Simulation summary

Mg2In5Bi5 (space group C2/m, monoclinic) | r²SCAN+rVV10 | interband imaginary permittivity ε″ at 0.5 eV: 74 | interband imaginary permittivity ε″ at 0.75 eV: 59 | interband imaginary permittivity ε″ at 1 eV: 54 | interband imaginary permittivity ε″ at 1.25 eV: 51 | interband imaginary permittivity ε″ at 1.5 eV: 46 | interband imaginary permittivity ε″ at 2 eV: 34